Simulation summary

According to GGA-PBEsol, a neutral Ni monovacancy (next to 3 Hf, 4 Si and 1 Ti) in ordered Hf₀.₅Ti₀.₅NiSi (#160) (24-atom supercell, elemental reference states) has a formation energy of 1.66 eV.

According to HSE, Bi2VSbO8 (I-4) has a cell volume per atom of 13.2 Å³ per atom.

At the GGA-PBEsol level, a Ni₃AgAl₄(11-20) slab (#160) (6.8-Å-thick slab) shows an electronic DOS in a window of about ±0.2 eV centered on the Fermi energy of 0.933 states/eV per atom, a spin polarization P close to the Fermi level of -51.72 % and a largest on-site spin moment of 0.705 μ_B.

At the GGA-PBEsol level, a (001) thin film of YbPdZn (ca. 8 Å thick, outermost ytterbium exchanged for lanthanum) (remark: doubtful) shows an electronic DOS in a window of about ±0.2 eV centered on the Fermi energy of 1.309 states/eV per atom.

According to HSE, a neutral Al antisite on the Sb site (site 2 of 3) in Ga₆AlAsSb₆ (#44) (28-atom simulation cell) has a calculated maximum gap around the Fermi energy of 0.217 eV and a calculated energy separation between the highest filled and lowest empty states of 0.000 eV.

At the GGA-PBEsol level, ordered ZnTe₀.₅S₀.₅ (#115) shows a maximum phonon frequency at Γ (simulation cell) of 272.8 1/cm and an enthalpy of mixing ΔH_mix from the F-43m end members ZnS and ZnTe of 63.06 meV per atom.

According to GGA-PBEsol, a Nb₅V(110) slab (#12) (12.2-Å-thick slab) has an electron work function of 3.71 eV.

At the HSE12 level, a CsRbPtC₂(11-20) slab (#156) (11.0-Å-thick slab) shows a calculated band gap of 1.54 eV.

At the GGA-PBEsol level, Sc5AuCu4 (P4/mmm) shows a lowest Γ-point phonon frequency excluding acoustic modes (imaginary reported as negative) of 53.02 1/cm.

At the r²SCAN level, Mg₂Zn₄S₅N (#7) (far configuration) shows a pair interaction energy (negative = attractive) of -0.258 eV.

At the r2SCAN+D3(BJ) level, Hf₂TaS₃Se₃ (#156) shows an a-axis lattice constant of 3.604 Å and a c-axis lattice parameter of 18.16 Å.

At the GGA-PBEsol level, In7RuSb8 (Fmm2) (close pair) (remark: doubtful) shows a pair interaction energy (negative = attractive) of -0.455 eV.

According to r2SCAN+SOC, a Lu-on-Sc substitution (next to 8 Sc and 4 Zr) in MgSc₄Zr (#123) (substitution level 1/16) has a ΔE_sub of 0.07 eV.

According to GGA-PBEsol, Ni₃AuIn₂ (#187) has an electronic DOS in a window of about ±0.4 eV centered on the Fermi energy of 0.723 states/eV per atom.

At the GGA-PBEsol level, a Ti₂InS(11-20) slab (#160) (5.0-Å-thick slab) shows a surface energy of 1.29 J/m2.

According to r²SCAN, a SrWO₄(010) slab (#13) (11.6-Å-thick slab) has a calculated Eg (direct) of 4.312 eV.